Q: What does PBEsol+D3 give for AuAlSeS (P-1) (remark: doubtful: it includes the strain energy of another functional's geometry)?
A: The energy of mixing ΔE_mix (reference states: AuAlS₂ and AuAlSe₂, both in space group C2/c) is 12.25 meV atom⁻¹.